compound & symmetry & case & functional & remark & result \\
\hline
initially adsorbate-free Al(110) slab with F added at an areal density of 2.2 nm⁻² & - & recoil ejection of F from the surface, outermost F coordinated to 1 Al of the surface, one run after a 7.01 eV kick straight out along the normal, lateral cell area 0.90 nm², 0 K & r2SCAN molecular dynamics & - & elevation of F relative to its starting height at an elapsed time of 6.65 fs 0.54 Å; elevation of F relative to its starting height at an elapsed time of 14.4 fs 1.07 Å; elevation of F relative to its starting height at an elapsed time of 21.99 fs 1.51 Å; elevation of F relative to its starting height at an elapsed time of 32.55 fs 2.04 Å; elevation of F relative to its starting height at an elapsed time of 44.51 fs 2.58 Å; elevation of F relative to its starting height at an elapsed time of 55.23 fs 3.03 Å \\
Cr₃Si with an amorphous structure & - & melt-quenched, FM starting moments, ions held fixed, spin-resolved conductivities summed & LDA + Kubo-Greenwood on PBEsol geometries & the same calculation in PBEsol missed its lab check on glasses; spin mixing could raise it; from only one cell; a learned potential made the glass & ρ_res 140 μΩ·cm \\
NV & P6̄m2 & Cd_N, rich limits from the elemental reference phases or the onset of spontaneous vacancy formation, neglecting secondary compound phases & DFT (r2SCAN) & not checked against measurements; a structure wasn't relaxed in its final electronic state & dissolution energy of Cd from bulk Cd (V-rich) 10.51 eV; dissolution energy of Cd from bulk Cd (N-rich) 13.22 eV \\
silicon-rich a-SiN:H ([H] = 13 at.%, cell composition Si₅₂N₅₆H₁₆) & - & reaction Si-N + HBr → Si-Br + H-N of one molecule with one Si-N bond, at one 1.82 Å bond picked as typical, with the attacked Si bonded to 3 N and 1 Si, and the leaving N to 3 Si at angles of 104° and 113° to the bond, in the product & r2SCAN+rVV10 & the glass is a bond-switching model; the molecule falls apart with no barrier; the attacked bond doesn't fully break & Si–N distance (attacked atom to leaving atom) 2.02 Å; Si(attacked)–Br(molecule) distance 2.47 Å; d(Br_molecule–H_transferred) 2.45 Å; separation between the departing nitrogen and the hydrogen being transferred 1.04 Å \\
gaseous SnH3(hmds) & - & name: (bis(trimethylsilyl)amido)trihydridotin & binary-encounter-Bethe (BEB) theory on Hartree-Fock orbitals with an ωB97M-V threshold & this method missed its lab check & maximum total electron-impact ionization cross section 30.0 Å² \\
α-cristobalite SiO2(101) with 4.9 single silanols per nm² & - & band of the O-H stretch of OH bonded to Hf (the highest in wavenumber of 3 such; one mode per cell) at the reacting site before the step Hf-O-H* + Zr(NMe2)4 → Hf-O-Zr(NMe2)3* + HNMe2 (earlier: HfCl4 binds at O-H and loses Cl as HCl, then H2O replaces the grafted group's Cl with OH, releasing HCl (three times)), 1.6 nm² cell & DFT-PBEsol & not checked against measurements & infrared intensity per cell for polarization perpendicular to the surface 110 km/mol \\
amorphous In-Ga-Zn oxide (In:Ga:Zn = 10:1:1) & - & In atom (bonded to 6 O at 2.13 to 2.24 Å), defect-free, quenched sample 5 & HSE06 on r2SCAN geometries & such values missed their lab check, which had only other elements; a learned potential made the glass & ¹¹⁵In quadrupolar coupling constant C_Q 102 MHz \\
HfO₂ (amorphous, 6.7 surface OH per nm²) & - & Hf atom (in C4H13HfN2O; bonded to 2 N and O, and to 2 O of the surface) of the adsorbed product of the step O-Hf(NMe2)3* + H2O → O-Hf(NMe2)2(OH)* + HNMe2 (earlier: Hf(NMe2)4 binds at O-H and loses NMe2 as HNMe2), coverage 0.84 × 10¹⁴ cm⁻² & HSE06 ΔSCF on r2SCAN+rVV10 geometries & its lab check passed, but had no case like this; one small patch, and a learned potential made the glass; the product may have lower forms; less sure for a transition metal in a compound & ΔEB(Hf 4f7/2) relative to the substrate line -0.20 eV \\
B diffusion along the Σ7 (21-30)[0001] symmetric tilt grain boundary in hcp Ru & - & - & DFT (r2SCAN) & this method missed its lab check & relative stability of substitutional B (energy above the lowest-energy B state there) 0.69 eV; ΔE(B_i) relative to the most stable B state there 0.00 eV \\
reaction of Sn(CH₃O)₃Cl with CH₃OH to form Sn(CH₃O)₄ and HCl in the gas phase & - & - & r2SCAN-D4//ωB97X-D3(BJ) & the same calculation in ωB97M-V missed its lab check on activation energies; the saddle lies below the separated products & H(TS) − H(separated reactants) at 298 K on the singlet (S = 0) surface 25.5 kJ/mol \\
clean Si(111)-(2×2) adatom–rest-atom surface & - & C atom (bonded to H and 2 C; C-C 1.34 to 1.48 Å; one of 2 alike) of intact adsorbed aniline, coverage 0.65 × 10¹⁴ cm⁻² & HSE06 ΔSCF on r2SCAN+rVV10 geometries & the real surface's full reconstruction is left out; less sure, as electrons probably drifted into a level that the hole pulls down & C 1s core-level binding energy (CLBE, from the surface's pre-adsorption vacuum level, aligned to one measured peak) 288.86 eV \\
amorphous Y₂Si₂O₇ network & - & reaction Y-O + NH3 → Y-NH2 + H-O of one molecule with one Y-O bond, reacting bond 2.26 Å long, chosen for low transition-state and product energies, attacked atom Y bonded to 8 O, leaving atom O bonded to 1 Si and 2 Y, angles 98° and 141° to the bond & r2SCAN+rVV10 & barely checked against measurements; a learned potential made the glass; other bonds change too; probably about 0.2 eV too low, to judge by coupled cluster on molecules; the search is unsure in glasses with a metal; the attacked bond doesn't fully break & barrier height ΔE‡ relative to the infinitely separated molecule and glass -0.09 eV; activation barrier ΔE‡ referenced to the molecule's most stable precursor state at the bond 0.72 eV \\